When an In atom (with a share of the trapped electrons; neighbours O at 2.11, 2.12 and 2.20 Å; nearest metal Zn at 3.06 Å; 1.71 Å from the defect) at an O vacancy with one H 2.7 Å away (charge -1; as H on metal; the missing O was bonded to 2 In and 2 Zn; the metals nearest to the vacant site are In at 1.7 Å, Zn at 1.9 Å, In at 2.0 Å, Zn at 2.7 Å and Ga at 3.6 Å) in non-crystalline In–Ga–Zn oxide with [In]:[Ga]:[Zn] = 5:1:6 is calculated with LAK ΔSCF on r2SCAN geometries (remark: not checked against measurements; a learned potential made the glass; it may ionize in a larger cell; metals trap two of the electrons, and in HSE06 such forms are almost never as stable as charge +1; without the cell's charged background, about 0.2 eV higher per unit of positive charge), the ΔBE(In 3d) relative to the In mean in the defect-free film is -0.75 eV.

We ran binary-encounter-Bethe (BEB) theory on G0W0 levels//ωB97X-D3(BJ) on gaseous Mg(EtCp) (name: (ethylcyclopentadienyl)magnesium) (remark: not checked against measurements) and found that its peak position of the electron-impact ionization cross section is 65 eV.

When H diffusion toward the bulk at the N-terminated (10-11) face of ε-phase TaN (H coverage 1.2 atoms/nm², from the most stable surface site to the most stable subsurface site up to 2.15 Å deep, tunneling neglected) is calculated with BEEF-vdW + harmonic transition-state theory on rescaled rev-vdW-DF2 geometries and vibrations (remark: not checked against measurements), the log₁₀(k/s⁻¹) at 200 °C is -2.4, the log₁₀(k/s⁻¹) at 300 °C is 0.3 and the log₁₀(k/s⁻¹) at 400 °C is 2.2.

We ran harmonic transition-state theory on RPBE//rev-vdW-DF2 on CH3OH* dissociation to CH3O* + H* on O/Ru(10-15) with 8.9 O atoms/nm² (surface cell area 1.35 nm²) (remark: the layer rearranges into a higher form than its reference, and a lower one may exist; the search may have missed a lower arrangement of the layer) and found that its lg(k_fwd/s⁻¹) at 200 °C is 0.3, its lg(k_fwd/s⁻¹) at 300 °C is 2.6, its lg(k_fwd/s⁻¹) at 400 °C is 4.3 and its base-10 logarithm of the per-site reverse rate constant in s⁻¹ at 300 °C and unit coverages is 5.4.

We ran r2SCAN on an ordered alloy with Mg on 1 of 8 In sites in indium monophosphide (InP) (F-43m, No. 216) (neutral In7MgP8 supercell, space group F-43m, uniaxial tension along [111], all other stress components relaxed) (remark: not checked against measurements; earlier instabilities weren't tested) and found that its ideal tensile strength σ_ideal at the first Cauchy stress maximum is 12.3 GPa, its engineering tensile strain at peak stress is 16.6 % and its solute-induced relative change in the host's ideal strength in tension is -2.7 %.

When the band of the N-H stretch of weakly hydrogen-bonded NH2 bonded to Si (one mode per cell) at the reacting site after the step N-H* + HfI4 → N-HfI3* + HI on β-Si3N4(0001) with surface densities of 6.0 nm⁻² for NH2 and 6.0 nm⁻² for NH (cell area 1.5 nm²) is calculated with r2SCAN+rVV10 (remark: such values missed their lab check in r2SCAN+rVV10; the product may have lower forms; rough for a hydrogen-bonded group), the fundamental frequency in the Morse oscillator model is 3260 cm⁻¹.

We ran r2SCAN on HSE06 geometries on the Mn-S pair (Mn_{Ga}–S_{N}) in hexagonal gallium mononitride (charge 0, spin 5/2, about Cs symmetry, nucleus: Ga with 4 N at 1.90 to 1.96 Å, 3.22 Å from the atom with the most spin, mean of 2 alike) (remark: the isotropic part lacks core polarization; in a test radical the isotropic part was over 25% off the all-electron value) and found that its isotropic hyperfine parameter a(⁶⁹Ga) is 14.6 MHz and its axial hyperfine coupling constant b of ⁶⁹Ga (with A∥ = a + 2b) is 0.71 MHz.

When Fe incorporated on the Ge sublattice (Fe_{Ge}) in rutile germanium(IV) oxide (charge 0, spin 1, about D2h symmetry, nucleus: O with 1 Fe at 1.88 Å and 2 Ge at 1.89 Å, 1.88 Å from the atom with the most spin, mean of 2 alike) is calculated with HSE06, the ¹⁷O A-tensor eigenvalue of smallest magnitude is 1.26 MHz, the ¹⁷O HFC principal value A_ii (second largest in magnitude) is -6.37 MHz, the ¹⁷O principal hyperfine coupling constant (largest in magnitude) is 8.21 MHz and the core spin-polarisation contribution to A_iso(¹⁷O) is 0.59 MHz.

We ran PBE0-D3(BJ)//ωB97X-D3(BJ) on the protolytic ligand substitution of PtF6(g) with HN(CH3)2(g) that produces Pt(N(CH3)2)F5(g) and releases HF(g) (remark: the same calculation in ωB97M-V missed its lab check on transition metals' reaction enthalpies; spin-contaminated; a species has a lower, rearranged form; strong spin-orbit coupling is left out) and found that its ΔH of reaction at 298 K is -307.2 kJ mol⁻¹.

We ran RPBE on rescaled r2SCAN geometries on B trapped at a vacancy in Ta (Im-3m) (remark: not checked against measurements) and found that its common logarithm of the vacancy content per matrix atom that puts half of the B in B–vacancy complexes at 100 °C is -15.9, its common logarithm of the vacancy content per matrix atom that puts half of the B in B–vacancy complexes at 400 °C is -9.5 and its common logarithm of the vacancy content per matrix atom that puts half of the B in B–vacancy complexes at 800 °C is -6.6.

We ran r2SCAN+rVV10 on aniline adsorbed on α-cristobalite SiO2(101) with 4.9 NH2 per nm² (undissociated, 0.61 molecules/nm²) (remark: not checked against measurements; the surface is metastable, as it has a lower form) and found that its E_slab+ads − E_slab − E_ads,free is -0.74 eV.

When a Ge dangling-bond defect (three Si nearest neighbors) near the interface of SiO2 with (001)-oriented relaxed Si0.75Ge0.25 (0.5 Å into the Si0.75Ge0.25 from interface 2, total charge +1, reaction: Ge-H + H on an anion → bare Ge + H2) is calculated with r2SCAN + harmonic transition-state theory (remark: one path at one site in one model; may include a change elsewhere in the stack; only H's modes are counted; no tunnelling; the same calculation in HSE06 missed its lab check), the ratio of forward rate constants for H and D, k_f(H)/k_f(D), at 125 °C is 3.6, the ratio of forward rate constants for H and D, k_f(H)/k_f(D), at 400 °C is 2.3, the k_r,H/k_r,D at 125 °C is 2.0 and the k_r,H/k_r,D at 400 °C is 1.9.

We ran ωB97M-V//r2SCAN+rVV10 on the reaction O-H* + Ti(NMe2)4 → O-Ti(NMe2)3* + HNMe2 (first ligand exchange) on 4H-SiC(0001) with one OH on each top Si atom (0.98 nm² surface cell) (remark: r2SCAN+rVV10 missed its lab check on barriers; on the hexagonally stacked one of this polytype's two terraces) and found that its activation barrier relative to the adsorbed state is 0.33 eV, its energy of the transition state above the separated reactants is -0.49 eV and its reverse activation energy from the adsorbed products is 0.35 eV.

We ran DD-r2SCAN + one-dimensional multiphonon theory with HSE06 coupling on As incorporated on the O sublattice (As_{O}) in c-diindium trioxide (total magnetic moment 0 μB for q = +3 and 1 μB for q = +2, metastable configuration at q = +3) (remark: it has rearranged away from the named sites; a lower electronic state was found; one charge is never the lowest (negative U); one vibration describes it poorly; from an extrapolated curve; other routes probably dominate; such values missed their lab check badly, and real capture can be far faster) and found that its direct non-radiative multiphonon capture cross-section for electrons at room temperature, defect initially in charge state +3 is 3.1e-18 cm².

We ran r2SCAN on r2SCAN+rVV10 geometries on a surface Ti atom (bonded to 5 N, and to N of the adsorbate; level with the adsorbate-free surface's top heavy atom; one of 3 alike) beside the adsorbed product of the step ZrCp(NMe2)3 → Zr(C5H5)(NMe2)2* + NMe2* on clean (100)-oriented TiN surface (adsorbed at an areal density of 0.86/nm²) (remark: the program warned about the relaxation's electronic state; the product may have lower forms) and found that its ground-state QTAIM charge of Ti is 1.83 e, its Bader charge of Ti with the core hole (hole charge included) is 1.45 e and its range of initial-state Ti 2p3/2 core-level shifts among like atoms (max − min) is 0.44 eV.

We ran PBEsol on TiSi2 (P6222) (C40 structure, in shear on (11-21) along [-12-1-3], other stresses relaxed) (remark: not checked against measurements) and found that its engineering shear strain at peak shear stress is 26.8 %.

We ran r2SCAN ΔSCF on r2SCAN+rVV10 geometries on an N atom (bonded to 2 C and Zr; one of 2 alike) of intact adsorbed ZrCp(NMe2)3 on fluorinated (-111) facet of m-HfO2 (θ_F = 18.3 nm⁻²) (adsorbed at an areal density of 0.76/nm²) (remark: not checked against measurements; the surface is metastable, as it has a lower form; partly dissociated, with a bond stretched by over 18%; a bond of the surface opens) and found that its ΔE_B(N 1s) referenced to the mean of 3 N atoms bonded to 2 C and Zr in gas-phase CpZr(NMe2)3 is 1.53 eV, its initial-state part of the N 1s shift (relative to N bonded to 2 C and Zr in gaseous ZrCp(NMe2)3, a mean over 3 such atoms) is 2.28 eV and its final-state (screening) part of the N 1s shift (relative to N bonded to 2 C and Zr in gaseous ZrCp(NMe2)3, a mean over 3 such atoms) is -0.75 eV.

When the etch step *Mo + *NH2 + HF(g) → *Mo-F + NH3(g) (HF turning NH2 into NH3; once the site has reacted with 2 HF) on bare (001) surface of β-Mo2N (1.44 nm² surface cell) is calculated with rev-vdW-DF2//r2SCAN+rVV10 (remark: not checked against measurements; its electronic state is in doubt; r2SCAN+rVV10's magnetism here may be an artefact; the surface is metastable, as it has a lower form), the adsorption energy E_ads prior to reaction, with negative values for exothermic adsorption is -0.78 eV, the ΔE_rxn (separated reactants → separated products) is 0.41 eV, the minimum ΔE_rxn over the sites sampled (separated reactants → separated products) is 0.08 eV and the ΔE_rxn (separated reactants → adsorbed products, before desorption) is -1.38 eV.

When Al/Ru-terminated RuAl(110) with S in a subsurface interstitial position (S: 1.3 at./nm², strongest-binding site ≤ 2.15 Å deep) is calculated with rev-vdW-DF2 (remark: metastable, as a structure with a displaced host atom lies over 1 eV lower), the largest shift in a host atom's position is 0.61 Å and the host deformation energy is 3.31 eV.

We ran HSE06 on an O vacancy near the interface of amorphous La2O3 on amorphous SiO2 (0.8 Å into the amorphous La2O3 from interface 2, total charge +1, reaction: H in the O vacancy → the vacancy + H on a nearby anion) (remark: one path at one site in one model; not checked against measurements) and found that its forward energy barrier is 1.47 eV, its reverse barrier is 0.53 eV and its ΔE_rxn is 0.94 eV.

When [Ce(H2O)8]³⁺(aq) + C4H5NO4²⁻(aq) ⇌ [Ce(C4H5NO4)(H2O)6]⁺(aq) + 2 H2O (ligand, in any protonation state: L-aspartate) is calculated with r2SCAN-D4/SMD//B3LYP-D4 with 12 explicit outer waters (remark: the same calculation in ωB97M-V/SMD missed its lab check; the method's mean absolute error on like measurements is 2.9 log units; Ce's f orbital was held fixed, which can move it by several kJ/mol), the log10 of the complex formation constant at 25 °C is 9.7.

We ran PBEsol on HSE06 geometries on the Pt-Sn pair (Pt_{Si}–Sn_{Si}) in diamond cubic elemental silicon (charge +1, spin 1/2, about Cs symmetry, nucleus: Si with 4 Si at 2.35 to 2.36 Å, 3.77 Å from the atom with the most spin) (remark: the isotropic part lacks core polarization) and found that its isotropic ²⁹Si hyperfine parameter A_iso is -8.63 MHz and its axial spin-dipolar term b of the ²⁹Si A-tensor (A∥ = a_iso + 2b) is -2.63 MHz.

We ran LAK on r2SCAN geometries on an O atom (bonded to 1 Ga and 2 Zn; 2.80 Å from the defect) at interstitial H (charge -1; as a hydroxyl; nearest metals Zn at 2.6 Å, In at 2.8 Å, Ga at 2.8 Å, In at 2.8 Å and Zn at 2.9 Å) in non-crystalline In–Ga–Zn oxide with [In]:[Ga]:[Zn] = 3:1:2 (remark: such values missed their lab check; a learned potential made the glass; it may ionize in a larger cell; metals trap two of the electrons, and in HSE06 such forms are almost never as stable as charge +1) and found that its electric quadrupole coupling constant C_Q of the O-17 nucleus is 4.20 MHz.

We ran HISS on a Si dangling bond (backed by three Si) near the interface of Al2O3 on Si(001) (0.5 Å into the Si from interface 2, the lower (001) face of Si against Al2O3, total charge 0, reaction: Si-F + H2O → Si-OH + HF) (remark: one path at one site in one model; an end point may not be fully relaxed; more than one step, with one saddle converged; not checked against measurements) and found that its forward energy barrier is 1.55 eV.